formula  symmetry  method  energy of formation [eV/atom]
Sr$_{2}$CaF$_{6}$  #151  r2SCAN  -4.2